Simulation summary

[r2SCAN] monoclinic intermetallic NiAg2Ir4 in Cm: mean distance from Ir to its 12 nearest neighbours = 2.733 Å
[r2SCAN] monoclinic intermetallic RuRhCo3 in Cm: magnetic moment = 1.58 μB/atom